Calculated properties

CuNaBrI (P3m1)
functional: r²SCAN
remark: without LO-TO splitting
highest-frequency Γ mode without LO–TO splitting: 189 cm⁻¹

TiNb2Mo3 (Cmmm)
functional: BEEF-vdW
calculated energy band gap: 0.00 eV